interstitial O2 in amorphous In-Ga-O (In:Ga = 1:1), mean over sites beside voids / HISS (remark: a learned potential made the glass; not checked against measurements, and a related check on crystals missed) / effective electron–electron correlation energy U 0.33 eV
amorphous TiO2 with 4.1 OH per nm², reaction butanal → butanal* (bound by its C and its O), 1.46 nm² cell / optB88-vdW//r2SCAN+rVV10 (remark: not checked against measurements; one patch of a glass that a learned potential made) / reaction energy with the products still adsorbed, referenced to the separated reactants -0.75 eV
Al at the Σ9 (111)/(-1-15)[1-10] asymmetric tilt grain boundary in fcc Cu, substituting on the most compressed Cu site, one solute atom per 1.00 nm² / DFT (r2SCAN) (remark: this method missed its lab check) / E_seg relative to a substitutional site in bulk Cu (negative if bound) 0.09 eV
a-InGaO (In:Ga = 1:5), Ga atom (bonded to 4 O; to 5 O without the defect; 2.30 Å from the defect) at an O vacancy holding one H (charge +1; as H on metal; the missing O was bonded to 3 Ga; nearest metals Ga at 1.9 Å, Ga at 2.1 Å, Ga at 2.3 Å, In at 3.0 Å and Ga at 3.4 Å) / LAK on r2SCAN geometries (remark: such values missed their lab check; a learned potential made the glass) / quadrupole interaction constant C_Q of the ⁷¹Ga nucleus 22.8 MHz
one K atom on free-standing pristine monolayer 1T-HfS2 / r2SCAN+rVV10 (remark: not checked against measurements; may not be converged) / through-plane migration barrier across the sheet from the landing site 7.02 eV
Al-doped 4H-SiC (P6₃mc, 1.0×10²¹ cm⁻³, 2.08% of Si sites substituted), ordered neutral h-site dopants, 4 C neighbors, undoped-host lattice (r2SCAN), site sym. 3m, w/o SOC / DFT (r2SCAN) (remark: the same calculation in HSE06 missed its lab check; another form is close in energy, and other methods may prefer it) / optical effective mass of holes m*_opt 1.17 m_0 / Drude plasma frequency 1.09 eV
TiN(111), with a full layer of O in the places of the next N, and H on one O in three, carrying the product of Mo(CO)6 → Mo(CO)5* + CO, reaction Mo(CO)5* + H2 → Mo(CO)4(H2)* + CO, cell footprint 0.93 nm² / r2SCAN+rVV10 (remark: the precursor's own reaction is doubtful) / Mo–H bond length of the newly formed bond in the product 2.08 angstrom
wurtzite AlN with 16.7% Y on the cation sublattice, (0001) film, biaxial strain ε = +2%, one Al40Y8N48 quasirandom cell, no domain walls / DFT (r2SCAN) (remark: the same calculation in r2SCAN+rVV10 missed its lab check) / effective thin-film piezoelectric coefficient d33,f (substrate-clamped, along the surface normal) 8.13 pm/V
CCHC on a C54 TiSi2(131) surface terminated by both Si and Ti atoms (indexed with a < b < c) / r2SCAN+rVV10//rev-vdW-DF2 (remark: the same calculation in rev-vdW-DF2 missed its lab check) / formation energy with CH4(g) and H2(g) as reference states 4.00 eV
Al3Li [Pm-3m], oxygen interstitial (O_{i}) / DFT (r2SCAN) (remark: not checked against measurements) / relative formation energy of O (most stable site = 0) under extreme Al-rich conditions, at which a native defect forms at no energy cost 0.00 eV / relative formation energy of O (most stable site = 0) under extreme Li-rich conditions, at which a native defect forms at no energy cost 0.00 eV / formation energy relative to the most stable O site, at the midpoint of the chemical potential range 0.00 eV
corundum (aluminium oxide), vacancy-hydrogen pair (Vac_{Al}–H_{i}), charge 0, spin 1, about C1 symmetry, nucleus: O with 3 Al at 1.87 to 1.96 Å, 2.98 Å from the atom with the most spin / hybrid DFT (HSE06) (remark: the ground state is unsure) / a_iso(¹⁷O) -23.8 MHz / oxygen-17 anisotropic hyperfine constant b, defined by A∥ = a + 2b -59.8 MHz / ¹⁷O nuclear quadrupole coupling e²Qq/h -13.1 MHz / EFG asymmetry parameter η 0.20 / integrated spin magnetization in the atom's Voronoi volume 0.770 electrons / s-orbital spin population in the atom's PAW sphere 0.012 electrons
the gas-phase dissociative electron attachment e⁻ + Hdmamp → (CH3)2NCH2C(CH3)2⁻ + OH, parent molecule: 1-dimethylamino-2-methyl-2-propanol / r2SCAN-D4//ωB97X-D3(BJ) (remark: not checked against measurements) / 0 K thermochemical threshold energy 3.68 eV